compound & space group & case & theory & remark & result \\
\hline
Ag$_2$BaGa$_4$Pd (10$\bar{1}$0) surface & R$\bar{3}$m, No. 166 & thickness t = 5.1 Å & hybrid DFT (HSE06) & doubtful & electronic density of states near the Fermi level (within about 0.2 eV) 0.390 states/eV per atom \\
Hf$_2$N$_4$NbZr & P$\bar{6}$m2, No. 187 & - & hybrid DFT (HSE06) & - & electronic density of states near the Fermi level (within about 0.2 eV) 0.314 states/eV per atom \\
AuPd$_8$ (100) surface & I4/mmm, No. 139 & thickness t = 4.1 Å & WC & - & electronic density of states near the Fermi level (within about 0.2 eV) 2.518 states/eV per atom \\
InLaMgZn$_2$ (100) surface & I$\bar{4}$m2, No. 119 & thickness t = 4.4 Å & r2SCAN+D4+SOC & - & electronic density of states near the Fermi level (within about 0.2 eV) 0.991 states/eV per atom \\
CsCl-type AlY (110) surface & - & thickness t = 7.6 Å & DFT (PBEsol) & - & electronic density of states near the Fermi level (within about 0.2 eV) 1.095 states/eV per atom \\
Au$_2$CuSr (11$\bar{2}$0) surface & R$\bar{3}$m, No. 166 & thickness t = 11.1 Å & DFT (LDA) & - & electronic density of states near the Fermi level (within about 0.2 eV) 0.312 states/eV per atom \\
NiB4 & R-3m & - & vdW-DF3-opt2 & - & electronic density of states near the Fermi level (within about 0.2 eV) 0.175 states/eV per atom \\
Au3GaSn & P21/m & (010) surface, 6.3 Å film & HSE12s+SOC & doubtful & electronic density of states near the Fermi level (within about 0.2 eV) 0.308 states/eV per atom \\
Rh$_5$Si$_3$ (010) surface & Pbam, No. 55 & thickness t = 10.1 Å & DFT (r2SCAN) & - & electronic density of states near the Fermi level (within about 0.2 eV) 0.557 states/eV per atom \\
Co$_5$Fe$_3$ & P3m1, No. 156 & - & hybrid DFT (HSE06) & - & electronic density of states near the Fermi level (within about 0.2 eV) 0.324 states/eV per atom; near-E$_F$ spin polarization -40.69 %; maximum local spin moment 2.989 μB \\
Ta8Sn & I4/mmm & (110) surface, 6.9 Å film & DFT (PBEsol) & - & electronic density of states near the Fermi level (within about 0.2 eV) 1.404 states/eV per atom \\
AuTi$_2$ (001) surface & I4/mmm, No. 139 & thickness t = 11.1 Å & hybrid DFT (HSE06) & - & electronic density of states near the Fermi level (within about 0.2 eV) 1.143 states/eV per atom \\
CuIr$_2$Sc$_3$ & Cmmm, No. 65 & - & DFT (LDA) & - & electronic density of states near the Fermi level (within about 0.2 eV) 0.543 states/eV per atom \\
HfPdSb (010) surface & Pnma, No. 62 & thickness t = 10.9 Å & hybrid DFT (HSE06) & - & electronic density of states near the Fermi level (within about 0.2 eV) 0.408 states/eV per atom \\
Sc3CP & Cmcm & - & r2SCAN+D3(BJ) & - & electronic density of states near the Fermi level (within about 0.2 eV) 0.738 states/eV per atom \\
Nb$_3$Te$_2$ & I4/mmm, No. 139 & nanosheet, number of layers: 2 & r2SCAN+rVV10 & - & electronic density of states near the Fermi level (within about 0.2 eV) 0.460 states/eV per atom \\
Zr5C4N & Immm & - & SG4 & - & electronic density of states near the Fermi level (within about 0.2 eV) 0.176 states/eV per atom \\
Ag$_3$Pt$_2$Sc$_3$ & P$\bar{6}$2m, No. 189 & - & DFT (r2SCAN) & - & electronic density of states near the Fermi level (within about 0.2 eV) 0.667 states/eV per atom \\
Mo$_3$N$_2$ (10$\bar{1}$1) surface & R$\bar{3}$c, No. 167 & thickness t = 8.3 Å & DFT (r2SCAN) & - & electronic density of states near the Fermi level (within about 0.2 eV) 0.640 states/eV per atom \\
Ag$_3$Co$_2$Cu (11$\bar{2}$0) surface & P3m1, No. 156 & thickness t = 8.1 Å & HSE12s & doubtful: the cells may be in different spin or electronic states, so their differences needn't come from the stated change & electronic density of states near the Fermi level (within about 0.2 eV) 0.231 states/eV per atom; near-E$_F$ spin polarization -5.03 %; maximum local spin moment 2.568 μB \\
Mn & Cmcm, No. 63 & - & optB88-vdW & - & electronic density of states near the Fermi level (within about 0.2 eV) 1.261 states/eV per atom \\
C$_2$Hf$_3$ & R$\bar{3}$m, No. 166 & - & r2SCAN+SOC & - & electronic density of states near the Fermi level (within about 0.2 eV) 0.483 states/eV per atom \\
AuLa$_8$Zn$_2$ (110) surface & C2/m, No. 12 & thickness t = 10.0 Å & PBEsol+D3(BJ) & - & electronic density of states near the Fermi level (within about 0.2 eV) 1.425 states/eV per atom \\
ordered Mg$_{0.5}$Zn$_{0.5}$Zr$_2$ (110) surface & P4/mmm, No. 123 & thickness t = 8.9 Å & hybrid DFT (HSE06) & - & electronic density of states near the Fermi level (within about 0.2 eV) 0.928 states/eV per atom \\